DFT results

1. InGaZnO4 (amorphous), O atom (bonded to 1 In, 1 Ga and 1 Zn; to 1 In, 2 Ga and 1 Zn without the defect; 2.70 Å from the defect) at interstitial H (charge -1; as H on metal; nearest metals Zn at 1.6 Å, In at 1.9 Å, Zn at 2.5 Å, Ga at 3.5 Å and Ga at 3.5 Å): r2SCAN (remark: not checked against measurements; a learned potential made the glass; usually not the lowest form at this charge; without the cell's charged background, about 0.2 eV higher per unit of positive charge; with the core hole its sign may differ) initial-state O 1s core-level shift (CLS) from the mean O binding energy in the defect-free film -0.17 eV, initial-state oxygen 1s core-electron binding energy minus that of the same atom without the defect -0.35 eV
2. Ga-Zn-O in the amorphous phase (Ga:Zn at. ratio 1:1), O atom (bonded to 1 Ga and 2 Zn; 2.37 Å from the defect) at an O vacancy (charge +2; the missing O was bonded to 2 Ga and 2 Zn; nearest metals Ga at 1.8 Å, Ga at 2.0 Å, Zn at 2.1 Å, Zn at 2.6 Å and Zn at 3.4 Å): r2SCAN (remark: not checked against measurements; a learned potential made the glass; without the cell's charged background, about 0.2 eV higher per unit of positive charge; with the core hole its sign may differ) initial-state O 1s core-level shift (CLS) from the mean O binding energy in the defect-free film 0.12 eV, initial-state oxygen 1s core-electron binding energy minus that of the same atom without the defect 0.30 eV
3. Ga-Zn-O in the amorphous phase (Ga:Zn at. ratio 2:1), O atom (bonded to 2 Ga and 1 Zn; 2.76 Å from the defect) at an O vacancy with one H 2.2 Å away (charge -1; as H on metal; the missing O was bonded to 2 Ga and 1 Zn; the metals nearest to the vacant site are Ga at 1.2 Å, Zn at 1.9 Å, Ga at 2.4 Å, Ga at 2.7 Å and Zn at 3.1 Å): r2SCAN (remark: not checked against measurements; a learned potential made the glass; metals trap two of the electrons; without the cell's charged background, about 0.2 eV higher per unit of positive charge; with the core hole its sign may differ) initial-state O 1s core-level shift (CLS) from the mean O binding energy in the defect-free film -0.03 eV, initial-state oxygen 1s core-electron binding energy minus that of the same atom without the defect 0.38 eV
4. In-Zn-O in the amorphous phase (In:Zn at. ratio 5:1), O atom (bonded to 2 In and 1 Zn; 3.98 Å from the defect) at interstitial H (charge -1; as H on metal; nearest metals In at 1.9 Å, In at 2.0 Å, In at 2.9 Å, Zn at 3.1 Å and Zn at 3.4 Å): r2SCAN (remark: not checked against measurements; a learned potential made the glass; usually not the lowest form at this charge; without the cell's charged background, about 0.2 eV higher per unit of positive charge; with the core hole its sign may differ) initial-state O 1s core-level shift (CLS) from the mean O binding energy in the defect-free film 0.32 eV, initial-state oxygen 1s core-electron binding energy minus that of the same atom without the defect 0.05 eV